Crystal, Case, Theory, Result
the gas-phase ligand exchange SiHCl3 + Si(CH3)3(N(CH3)2) → SiCl3N(CH3)2 + SiH(CH3)3, -, ωB97X-D3(BJ), Si-H distance (reacting bond in the first reactant) 1.47 Å; Si-H Mayer bond order (reacting bond in the first reactant) 0.94; Hirshfeld charge on the Si in the first reactant 0.35 e; Si-N distance (reacting bond in the second reactant) 1.74 Å; Si-N Mayer bond order (reacting bond in the second reactant) 1.07; Hirshfeld charge on the Si in the second reactant 0.41 e
"third transition state in the aqueous cleavage of the Si-H bond of SiH-H on an edge of a ten-atom cage cut from silicon and capped with H, as on a (100) face (a cluster model of silicon) by OH⁻ with N(CH3)4⁺", "3 further explicit waters, etchant at 1 mol/L, its parts already together, associative path; at this point: H transfer", B3LYP-D4/C-PCM, Si-H distance (bond to the leaving group) 3.375 Å; magnitude of the imaginary frequency 858 cm-1